With DD-PBE0 on HSE06 geometries, we obtain for the complex formed by Nb at the Zr position and an O monovacancy (NbZr–VO) in monoclinic ZrO2 (space group P21/c, No. 14) (charge 0, spin 1/2, on the O site with 4 Zr at a mean 2.21 Å, about C1 symmetry, nucleus: Nb with 6 O at 2.04 to 2.26 Å, part of the defect and with the most spin) (remark: not checked against measurements) a quadrupole coupling eQVzz/h of ⁹³Nb of -91.1 MHz.